First-principles data

| Crystal | Symmetry | Case | Method | Remark | Isotropic hyperfine constant a(²⁹Si) [MHz] | ²⁹Si anisotropic hyperfine parameter b (with A∥ = a + 2b) [MHz] |
|---|---|---|---|---|---|---|
| diamond cubic Si | Fd-3m | Au on Si's site next to interstitial O, charge 0, spin 1/2, about Cs symmetry, nucleus: Si with 4 Si at 2.36 Å, 3.83 Å from the atom with the most spin, mean of 2 alike | HSE | the isotropic part lacks core polarization | -23.1 | -4.49 |